Simulation summary

1. α-sodium trioxovanadate(V) in C2/c, (001)-oriented surface, film 11.1 angstroms in thickness: DFT (LDA) ionization energy 7.2 eV
2. AlNbAs2Br2 in Pm, sheet, 2 layers: PBE+D3(BJ) cleavage energy 0.4 J/m2
3. ordered Na$_{0.5}$Li$_{0.5}$Ta$_{0.5}$Nb$_{0.5}$O$_{3}$ in R3: DFT-PBEsol density 5.868 g/cm³, mean distance to the nearest neighbour 1.975 Å, lattice constant a 5.336 Å, lattice constant c 13.76 Å, mean distance from Ta to its 6 nearest neighbours 1.992 Å, mean distance from Nb to its 6 nearest neighbours 1.991 Å
4. AuSe$_{2}$Tl(100) in I-4m2, film 5.5 angstroms in thickness: DFT (LDA) (remark: doubtful: it includes the strain energy of another functional's geometry) surface energy 0.3 J/m2
5. beta-Si3N4 in P63/m, neutral O interstitial, 28-atom cell, N-rich: DFT-PBEsol formation energy 1.4 eV
6. ordered PdGe$_{0.5}$Si$_{0.5}$ in P2$_{1}$/m: PET-OMAD-S (machine-learned potential) formation energy -0.6 eV/atom
7. Ba2SrPbF4Cl2I2 in Pm: PBE+D3(BJ) (remark: doubtful) hole mass (harmonic mean over directions) 1.277 m_e
8. ScAg2Al in Fm-3m, (110) surface, 4.6 Å film: DFT-PBEsol density of states within about 0.2 eV of the Fermi level 0.611 states/eV per atom